Calculated properties

According to r2SCAN+rVV10 on r2SCAN geometries, an additional zinc atom in the amorphous MgSiO3 matrix (Fermi level in the centre of the gap) (remark: not checked against measurements; a learned potential made the glass) has a lowest-energy charge state of 2 e.

According to HSE06 on r2SCAN geometries, an additional barium atom in the amorphous Si2N2O matrix (Fermi level in the centre of the gap) (remark: not checked against measurements; a learned potential made the glass; no lower charge was tried) has a lowest-energy charge state of 2 e.

According to DD-PBE0 on r2SCAN geometries, an additional iron atom in the amorphous InGaZnO4 matrix (Fermi level in the centre of the gap) (remark: not checked against measurements; a learned potential made the glass) has a lowest-energy charge state of 3 e.

At the r2SCAN+rVV10 on r2SCAN geometries level, an additional calcium atom in the amorphous In2O3 matrix (Fermi level in the centre of the gap) (remark: not checked against measurements; a learned potential made the glass) shows a lowest-energy charge state of 2 e.

At the PBEsol on r2SCAN geometries level, an extra Ag atom in amorphous Si3N4 (Fermi level at mid-gap) (remark: not checked against measurements; a learned potential made the glass; the guest binds to a flaw of the glass in some cells) shows a lowest-energy charge state of 1 e.

According to HSE06 on r2SCAN geometries, F on C's site at the Si core of the basal 90° Shockley partial in SiC (P63mc) (4H polytype, Burgers vector 1/3⟨1-100⟩, line along ⟨11-20⟩, glide plane (0001), core structure: glide set, with the single-period reconstruction, one defect per 12.3 Å of line) (remark: not checked against measurements) has a thermodynamically stable defect charge state at the core, midgap Fermi level of 1 e, a most stable charge state in the bulk with the Fermi level at mid-gap of 1 e, a charge transition level ε(+1/0) at the dislocation core, relative to the bulk VBM of 2.18 eV, a charge transition level ε(0/-1) at the dislocation core, relative to the bulk VBM of 2.21 eV, a charge transition level ε(+3/+1) in the bulk, relative to the VBM of 1.12 eV and a charge transition level ε(+1/0) in the bulk, relative to the VBM of 2.88 eV.

According to r2SCAN, an extra Y atom in hydrogenated amorphous silicon, with 10% H (Fermi level at mid-gap) (remark: not checked against measurements; a learned potential made the glass) has a lowest-energy charge state of 1 e.

According to HSE06 on r2SCAN geometries, interstitial Li at the Frank partial of interstitial type in Si (Fd-3m) (Burgers vector 1/3⟨111⟩, line along ⟨110⟩, fault plane (111), core structure: 5/7 ring, with every atom fourfold, one defect per 15.4 Å of line) (remark: not checked against measurements) has a thermodynamically stable defect charge state at the core, midgap Fermi level of 1 e and a most stable charge state in the bulk with the Fermi level at mid-gap of 1 e.

At the HSE06 on r2SCAN geometries level, In on Ga's site at the Ga core of the perfect 60° dislocation in GaP (F-43m) (Burgers vector 1/2⟨110⟩, line along ⟨110⟩, glide plane (111), core structure: glide set, with a 5/7 ring and a single period, one defect per 15.4 Å of line) (remark: not checked against measurements) shows a thermodynamically stable defect charge state at the core, midgap Fermi level of 0.00 e, a most stable charge state in the bulk with the Fermi level at mid-gap of 0.00 e and a charge transition level ε(0/-1) at the dislocation core, relative to the bulk VBM of 1.46 eV.

According to HSE06 on r2SCAN geometries, interstitial Zn at the As core of the Lomer edge dislocation in GaAs (F-43m) (Burgers vector 1/2⟨110⟩, line along ⟨110⟩, glide plane (001), core structure: 5/7 ring, one defect per 16.0 Å of line) (remark: not checked against measurements; the crystal between the cell's cores is strongly sheared) has a most stable charge state at the dislocation core with the Fermi level 47% of the way up the gap of 0.00 e, a thermodynamically stable defect charge state in bulk, EF at 47% of the band gap above the VBM of 2 e and a charge transition level ε(+2/0) in the bulk, relative to the VBM of 0.78 eV.

According to PBEsol on r2SCAN geometries, an additional cobalt atom in the amorphous HfAl2O5 matrix (Fermi level in the centre of the gap) (remark: not checked against measurements; a learned potential made the glass) has a lowest-energy charge state of 2 e.

At the DD-PBE0 on r2SCAN geometries level, an extra Ga atom in amorphous SiO2 of low density (Fermi level at mid-gap) (remark: not checked against measurements; the glass is a bond-switching model) shows a lowest-energy charge state of 1 e.

According to r2SCAN+rVV10 on r2SCAN geometries, an extra germanium atom in H-free silicon oxycarbide glass containing 9% C (Fermi level in the centre of the gap) (remark: not checked against measurements; the glass is a bond-switching model; no lower charge was tried) has a lowest-energy charge state of 0.00 e.

At the HSE06 on r2SCAN geometries level, an additional sodium atom in the amorphous HfSiO4 matrix (Fermi level in the centre of the gap) (remark: not checked against measurements; a learned potential made the glass) shows a lowest-energy charge state of 1 e.

According to HSE06 on r2SCAN geometries, N on Ge's site at the 30° Shockley partial in Ge (Fd-3m) (Burgers vector 1/6⟨112⟩, line along ⟨110⟩, glide plane (111), core structure: glide set, with its core atoms paired along the line, one defect per 16.1 Å of line) (remark: not checked against measurements; an electronic state is unsure) has a thermodynamically stable defect charge state at the core, midgap Fermi level of -1 e, a most stable charge state in the bulk with the Fermi level at mid-gap of -1 e, a charge transition level ε(0/-1) at the dislocation core, relative to the bulk VBM of 0.24 eV, a charge transition level ε(+1/0) in the bulk, relative to the VBM of 0.34 eV and a charge transition level ε(0/-1) in the bulk, relative to the VBM of 0.36 eV.

According to PBEsol on r2SCAN geometries, an additional silver atom in the amorphous HfO2 matrix (Fermi level in the centre of the gap) (remark: not checked against measurements; a learned potential made the glass) has a lowest-energy charge state of 1 e.